Calculated properties

According to r²SCAN, the Ti-Ta-Mo compound TiTa4Mo (C2/m) has a CIELAB lightness L* of 75, an a* coordinate in CIELAB color space of 4, a CIE b* of 0.00 and a C* value in CIELAB color space of 4.
At the r2SCAN shifted to the HSE06 gap level, Cs3ErF6 (C2/m) shows a long-wavelength refractive index of 1.48, an electronic part of the relative permittivity (εel) of 2.18, a n at 589 nm of 1.48, a long-wavelength birefringence of 0.001, a Δn at 589 nm of 0.001 and a νd of 85.
According to r2SCAN+rVV10, Na2UTe3 (sodium uranium telluride) (C2/m) has a calculated band gap in the presence of spin-orbit coupling of 0.05 eV.
At the r²SCAN level, Na5(CN2)3 (Im-3m) shows a calculated energy gap for the semiconducting spin direction of 4.14 eV.
According to r2SCAN+rVV10, ordered Cs0.5Rb1.5CuAs (Pm) has a mh* (7° from a) of 1.7 m0, a mh* (∥ b) of 2.4 m0 and a mh at 7° to the (001) plane normal of 3.8 m0.
According to r²SCAN, Co2CrIn Heusler alloy has a DOS at the Fermi level of 0.82 per eV per atom.
According to r²SCAN, Ba3Pd4As4 (barium palladium arsenide) (C2/m) has a mean Ba Bader volume of 25.6 Å^3, a mean Pd Bader volume of 21.9 Å^3 and a mean As Bader volume of 23.9 Å^3.
At the r²SCAN level, Ca2Pd3AuAs4 (calcium palladium gold arsenide) (P-4m2) shows a formation energy per atom of -0.71 eV atom⁻¹.
At the r²SCAN level, the Cr-Ru-Zn compound CrRuZn (I4mm) shows an electron occupation of the 3d subshell per chromium atom of 5.1, an occupied Cr 3d band center relative to the Fermi level of -2.36 eV, an electron occupation of the 4d subshell per ruthenium atom of 7.6, an occupied Ru 4d band center relative to the Fermi level of -2.76 eV, an electron occupation of the 3d subshell per zinc atom of 9.9 and an occupied Zn 3d band center relative to the Fermi level of -7.46 eV.
According to r²SCAN, the Pt-Cu-Zn compound Pt5Cu4Zn (P4/mmm) has a ħω_p (intraband, unscreened) of 6.65 eV, a minimum principal-axis bare plasma energy ħω_p,min of 5.82 eV, a plasmonic quality factor −ε1/ε2 at 633 nm of 0.63, a solar absorptance at zero transmittance of 31 %, a VLT (10 nm film) of 29 % and a width of the hyperbolic region of 0.00 eV.
At the r²SCAN level, the Sc-Au-Ga compound Sc3Au2Ga (P4/mmm) shows a bulk modulus K of 104 GPa.
At the r2SCAN+U+rVV10 level, RbK2VBr6 (R3) shows a magnetic moment of 0.20 μB per atom.